Simulation summary

1. AgCu2AsSe4 (space group I-42m, tetragonal): DFT (r2SCAN) crystal density 5.707 g cm⁻³, ⟨dNN⟩ 2.430 Å, a-axis length 5.804 Å, length of lattice vector c 10.81 Å, mean distance between the arsenic site and the 4 closest atoms 2.413 Å
2. SrLuCuSe2S (space group Cmc21, orthorhombic): hybrid DFT (HSE06) crystal density 6.134 g cm⁻³, ⟨dNN⟩ 2.556 Å, a-axis length 3.996 Å, b-axis lattice constant 13.41 Å, length of lattice vector c 10.43 Å, average Se nearest-neighbor distance 2.470 Å
3. Ba3SrAg4P2As2 (space group Cm, monoclinic): DFT (r2SCAN) crystal density 6.010 g cm⁻³, ⟨dNN⟩ 2.869 Å, a-axis length 19.32 Å, b-axis lattice constant 4.545 Å, length of lattice vector c 7.877 Å, β angle of the conventional unit cell 114.1 degrees
4. AuAlSe2 (space group P2/c, monoclinic): hybrid DFT (HSE06) crystal density 7.191 g cm⁻³, ⟨dNN⟩ 2.461 Å, a-axis length 7.259 Å, b-axis lattice constant 3.789 Å, length of lattice vector c 6.450 Å, β angle of the conventional unit cell 96.26 degrees
5. L12 Ni3Fe (space group Pm-3m), -3% uniaxial strain along [110]: DFT (r2SCAN) crystal density 9.006 g cm⁻³, ⟨dNN⟩ 2.410 Å, shortest Fe–neighbor distance in the first coordination shell 2.410 Å, largest Fe–ligand distance in the first coordination shell 2.487 Å, average transverse strain 0.802 %
6. SrHgC2O6 (space group R-3): hybrid DFT (HSE06) crystal density 5.035 g cm⁻³, ⟨dNN⟩ 1.519 Å, a-axis length 5.136 Å, length of lattice vector c 17.68 Å, mean distance between the mercury site and the 6 closest atoms 2.384 Å
7. SrGa2H6 (space group R3m, rhombohedral): r²SCAN+D3(BJ) crystal density 2.922 g cm⁻³, ⟨dNN⟩ 1.735 Å, a-axis length 4.997 Å, length of lattice vector c 18.38 Å, mean distance between the strontium site and the 18 closest atoms 3.083 Å
8. ScHOSe (space group P21/m): DFT (r2SCAN) crystal density 4.078 g cm⁻³, ⟨dNN⟩ 1.697 Å, a-axis length 5.442 Å, b-axis lattice constant 3.753 Å, length of lattice vector c 6.141 Å, β angle of the conventional unit cell 113.8 degrees
9. Cs2BaH4 (space group I4/mmm, tetragonal): DFT (r2SCAN) crystal density 3.219 g cm⁻³, ⟨dNN⟩ 2.713 Å, a-axis length 5.120 Å, length of lattice vector c 16.03 Å, mean distance between the barium site and the 6 closest atoms 2.593 Å
10. alpha-manganese selenide (space group Fm-3m, cubic): DFT (r2SCAN) (remark: not the ground state) crystal density 5.436 g cm⁻³, ⟨dNN⟩ 2.735 Å, a-axis length 5.470 Å, mean distance between the manganese site and the 6 closest atoms 2.735 Å; vs measured: density 5.55 g/cm³ (288 K), a = 5.45 Å (α, cF8)
11. Be4IrGa (space group F-43m, cubic): DFT (r2SCAN) crystal density 8.641 g cm⁻³, ⟨dNN⟩ 2.285 Å, a-axis length 6.119 Å, mean distance between the gallium site and the 16 closest atoms 2.565 Å
12. NbZn2Ga (space group P4/mmm, tetragonal): DFT (r2SCAN) crystal density 8.136 g cm⁻³, ⟨dNN⟩ 2.739 Å, a-axis length 3.874 Å, length of lattice vector c 3.990 Å, mean distance between the gallium site and the 12 closest atoms 2.767 Å
13. Ba2Ag2SeTeBr2 (space group P4mm, tetragonal): hybrid DFT (HSE06) crystal density 5.935 g cm⁻³, ⟨dNN⟩ 3.035 Å, a-axis length 4.897 Å, length of lattice vector c 9.998 Å, mean distance between the bromine site and the 4 closest atoms 3.211 Å
14. TiTe2 (space group P63/mmc): r²SCAN+rVV10 crystal density 6.136 g cm⁻³, ⟨dNN⟩ 2.787 Å, a-axis length 3.763 Å, mean distance between the titanium site and the 6 closest atoms 2.787 Å; vs measured: TiTe2 (hexagonal, P-3m1): density 6.34 g/cm³
15. BaCl4 (space group P-1): DFT (r2SCAN) crystal density 3.164 g cm⁻³, ⟨dNN⟩ 2.595 Å, a-axis length 4.999 Å, b-axis lattice constant 7.693 Å, length of lattice vector c 8.120 Å, mean distance between the barium site and the 7 closest atoms 3.176 Å
16. Mg3N2 (space group P-3m1): DFT (r2SCAN) crystal density 2.946 g cm⁻³, ⟨dNN⟩ 2.118 Å, a-axis length 3.413 Å, length of lattice vector c 5.640 Å, mean first-shell distance ⟨R⟩ for the Mg site 2.226 Å; vs measured: Mg3N2 (body-centred cubic, Ia-3): density 2.71 g/cm³
17. CaPbSO6 (space group P312, trigonal): hybrid DFT (HSE06) crystal density 5.614 g cm⁻³, ⟨dNN⟩ 1.808 Å, a-axis length 5.110 Å, length of lattice vector c 4.909 Å, mean distance between the calcium site and the 6 closest atoms 2.412 Å
18. WSn (space group P6/mmm, hexagonal): DFT (r2SCAN) crystal density 11.81 g cm⁻³, ⟨dNN⟩ 2.815 Å, a-axis length 5.588 Å, length of lattice vector c 4.720 Å, mean distance between the tungsten site and the 10 closest atoms 2.820 Å
19. Mg2CdN2 (space group I4/mmm, tetragonal): DFT (r2SCAN) crystal density 4.872 g cm⁻³, ⟨dNN⟩ 2.102 Å, a-axis length 3.135 Å, length of lattice vector c 13.12 Å
20. Eu2Rh4AsP3 (space group Amm2, orthorhombic): DFT (PBEsol) crystal density 9.153 g cm⁻³, ⟨dNN⟩ 2.477 Å, a-axis length 5.641 Å, b-axis lattice constant 5.637 Å, length of lattice vector c 10.08 Å, mean distance between the rhodium site and the 4 closest atoms 2.406 Å
21. Ag3RhCu6 (space group Pm): DFT (PBEsol) crystal density 10.07 g cm⁻³, ⟨dNN⟩ 2.551 Å, a-axis length 4.680 Å, b-axis lattice constant 2.672 Å, length of lattice vector c 10.76 Å, β angle of the conventional unit cell 98.31 degrees
22. LiCuInAlTe2S2 (space group P1, triclinic): hybrid DFT (HSE06) crystal density 4.429 g cm⁻³, ⟨dNN⟩ 2.421 Å, a-axis length 5.811 Å, b-axis lattice constant 5.890 Å, length of lattice vector c 7.044 Å, average bond length from Te to its 4 closest atoms 2.689 Å
23. strontium orthogermanate (space group I4/mmm, tetragonal): DFT (r2SCAN) crystal density 5.703 g cm⁻³, ⟨dNN⟩ 2.074 Å, a-axis length 3.835 Å, length of lattice vector c 12.35 Å, mean distance between the germanium site and the 6 closest atoms 1.911 Å
24. Pt2Si (space group P-62m): DFT (r2SCAN) crystal density 15.90 g cm⁻³, ⟨dNN⟩ 2.410 Å, a-axis length 6.475 Å, length of lattice vector c 3.610 Å, mean first-shell distance ⟨R⟩ for the Pt site 2.764 Å; vs measured: density 16.271 g/cm³ (β, Fe2P type, X-ray density), a = 6.525, c = 3.603 Å (C22)